Calculations on cyclo[C(CH<sub>2</sub>CH<sub>2</sub>)CH(O)CHCHCHCH](ads) on Ru(10-11) with rev-vdW-DF2 yield a d(C_ads–Ru_surf), shortest of 2.13 Å, a d(H_ads–Ru_surf), shortest of 1.91 Å, a d(O_ads–Ru_surf), shortest of 2.09 Å, an intra-adsorbate C–H bond length of 1.17 Å, a largest C-C bond length inside the adsorbate of 1.53 Å and an intra-adsorbate C–O bond length of 1.46 Å.